DFT results

compound & space group & method & result \\
\hline
neon & Fm-3m, cubic & r2SCAN+rVV10 & closest Ne–Ne contact distance 2.85 Å \\
SnSrAs & P4/nmm, tetragonal & r2SCAN+rVV10 & minimum Sn–As interatomic distance 2.55 Å; minimum Sr–As interatomic distance 3.12 Å \\
Np2CuLiO2Se2 & P-4m2, tetragonal & DFT-r2SCAN & electron density-of-states effective mass 3.3 m_e; electron effective density of states (Nc) at 300 K 1.5e+20 cm^-3; spacing of the two lowest conduction bands in the spin channel of the CBM 0.00 eV; valence-band hole effective mass 12 m_e; density of states effective mass of holes 10 m_e; effective valence band density of states (300 K) 8.1e+20 cm^-3 \\
CuTbCaSe3 & Cmcm, orthorhombic & DFT-r2SCAN & minimum Cu–Se interatomic distance 2.43 Å; minimum Tb–Se interatomic distance 2.85 Å; minimum Ca–Se interatomic distance 2.99 Å \\
Cu2YSr2TlO7 & P4/mmm, tetragonal & DFT-HSE06 & calculated band gap 2.18 eV \\
AuCuZr & I4mm, tetragonal & DFT-r2SCAN & Zr 4d partial density of states at the Fermi level per eV per Zr atom 0.69; Cu 3d partial density of states at the Fermi level per eV per Cu atom 0.062; Au 5d partial density of states at the Fermi level per eV per Au atom 0.054 \\
PtIr5Ti2 & Pbam, orthorhombic & DFT-r2SCAN & lightness in the CIE L*a*b* color space 83; color coordinate a* 0.00; CIELAB b* -3; CIELAB chroma C* 3 \\
Cr2AlAg2S6 & C2/m, monoclinic & DFT-r2SCAN & enthalpy of formation -0.76 eV/atom \\